Simulation summary

At the rev-vdW-DF2//r2SCAN+rVV10 level, (benzene)(1,3-cyclohexadiene)ruthenium adsorbed on a full inhibitor layer of (dimethylamino)trimethylsilane (bound by SiMe3(NMe2) + H* → SiC3H9* + C2H7N; 0.7 per nm²) on methyl-functionalized amorphous SiO$_{2}$ (model of SiOCH) with 2.8 Si-CH$_{3}$/nm² and 1.4 OH/nm² (surface cell area 1.45 nm²) (remark: not checked against measurements; one patch of a glass that a learned potential made; the slab may have a lower form) shows a non-dissociative adsorption energy (negative if bound) of -0.57 eV.
According to r2SCAN+rVV10, tricarbonyl(trimethylenemethane)ruthenium adsorbed on a full inhibitor layer of hexafluoroacetylacetone (enol) (bound by Hhfac → C5HO2F6* + ½ H2; 2.8 per nm²) on pristine TiN(100) (surface cell area 1.78 nm²) (remark: not checked against measurements; its electronic state is in doubt) has a non-dissociative adsorption energy (negative if bound) of -0.46 eV.